DFT results

PBEsol on HSE06 geometries gives a pair made of substitutional tungsten on the hafnium site and substitutional zirconium on the hafnium site in m-hafnium oxide (charge 0, spin 1, about C1 symmetry, nucleus: Zr with 7 O at 2.04 to 2.27 Å, part of the defect, 3.91 Å from the atom with the most spin) an atomic spin population (Voronoi partitioning) of 0.028 electrons.